First-principles data

Compound; Symmetry; System; Functional; Surface energy of the lowest termination of (2−16) at the N-rich limit [J/m²]; Work function of the lowest termination of (2−16) at the N-rich limit [eV]
Sc8ZrN6; R-3; face: (2 -1 6), rich: N; DFT (r2SCAN); 1.39; 2.52